InAg₄Mg₃ (space group R3̄m, No. 166), +1% (0001) biaxial strain, out-of-plane dimension fixed / PBEsol / electronic DOS in a window of about ±0.2 eV centered on the Fermi energy: 0.253 states/eV per atom / E_strained − E_unstrained: 2.089 meV/atom / mean in-plane stress (negative in compression): 1.831 GPa
Mo₃W₂TaC₆ (space group P3m1, No. 156) / PBEsol / E_form: -0.26 eV per atom